{"formula": "YNbO4", "sg": "P2/c", "xc": "r²SCAN", "shortest distance from Nb to another atom [Å]": 1.858}